{"formula": "NiPd3S4", "sg": "P42/m", "xc": "HSE06 with spin-orbit coupling", "excess of the least direct gap over the band gap by HSE06 with spin-orbit coupling [eV]": 0.25, "narrowing of HSE06's band gap by spin-orbit coupling [eV]": -0.01}
{"formula": "PbSiC2", "sg": "Pna21", "xc": "HSE06 with spin-orbit coupling", "excess of the least direct gap over the band gap by HSE06 with spin-orbit coupling [eV]": 0.00, "narrowing of HSE06's band gap by spin-orbit coupling [eV]": -0.01}
{"formula": "Ca2AuBi", "sg": "Fm-3m", "xc": "HSE06 with spin-orbit coupling", "excess of the least direct gap over the band gap by HSE06 with spin-orbit coupling [eV]": 0.02, "narrowing of HSE06's band gap by spin-orbit coupling [eV]": -0.20}
{"formula": "Cd3GeTe4", "sg": "I-42m", "xc": "HSE06 with spin-orbit coupling", "excess of the least direct gap over the band gap by HSE06 with spin-orbit coupling [eV]": 0.61, "narrowing of HSE06's band gap by spin-orbit coupling [eV]": 0.02}
{"formula": "NaInTe2", "sg": "R-3m", "xc": "HSE06 with spin-orbit coupling", "excess of the least direct gap over the band gap by HSE06 with spin-orbit coupling [eV]": 0.37, "narrowing of HSE06's band gap by spin-orbit coupling [eV]": 0.18}
{"formula": "Be2CuHg2InTe6", "sg": "C2", "xc": "HSE06 with spin-orbit coupling", "excess of the least direct gap over the band gap by HSE06 with spin-orbit coupling [eV]": 0.00, "narrowing of HSE06's band gap by spin-orbit coupling [eV]": 0.27}
{"formula": "STe2", "sg": "C2", "xc": "HSE06 with spin-orbit coupling", "excess of the least direct gap over the band gap by HSE06 with spin-orbit coupling [eV]": 0.28, "narrowing of HSE06's band gap by spin-orbit coupling [eV]": 0.22}
{"formula": "alpha-GeSe", "xc": "HSE06 with spin-orbit coupling", "excess of the least direct gap over the band gap by HSE06 with spin-orbit coupling [eV]": 0.00, "narrowing of HSE06's band gap by spin-orbit coupling [eV]": 0.03}
{"formula": "BiS2Tl", "sg": "P63/mmc", "xc": "HSE06 with spin-orbit coupling", "excess of the least direct gap over the band gap by HSE06 with spin-orbit coupling [eV]": 0.00, "narrowing of HSE06's band gap by spin-orbit coupling [eV]": 0.58}
{"formula": "BaFI2In", "sg": "P4/nmm", "xc": "HSE06 with spin-orbit coupling", "excess of the least direct gap over the band gap by HSE06 with spin-orbit coupling [eV]": 0.00, "narrowing of HSE06's band gap by spin-orbit coupling [eV]": 0.10}
{"formula": "Cu2LiLu3S6", "sg": "P31m", "xc": "HSE06 with spin-orbit coupling", "excess of the least direct gap over the band gap by HSE06 with spin-orbit coupling [eV]": 0.58, "narrowing of HSE06's band gap by spin-orbit coupling [eV]": 0.02}
{"formula": "In2S2Se", "sg": "R-3m", "xc": "HSE06 with spin-orbit coupling", "excess of the least direct gap over the band gap by HSE06 with spin-orbit coupling [eV]": 0.34, "narrowing of HSE06's band gap by spin-orbit coupling [eV]": 0.02}